Simulation summary

Crystal	System	Functional	Remark	Smallest-magnitude principal value of the ¹¹B hyperfine tensor [MHz]	Intermediate-magnitude principal value of A(¹¹B) [MHz]	¹¹B hyperfine tensor eigenvalue of largest magnitude [MHz]	Core spin-polarisation contribution to the ¹¹B Fermi contact term [MHz]
h-BN	beryllium incorporated on the boron sublattice paired with the nitrogen vacancy, at the measured lattice, charge +1, spin 1/2, about Cs symmetry, nucleus: B with 3 N at 1.40 to 1.48 Å, 2.57 Å from the atom with the most spin, mean of 2 alike	hybrid DFT (HSE06)	this charge is never the stable one; in a test radical the isotropic part was over 25% off the all-electron value	6.17	6.53	9.36	-0.06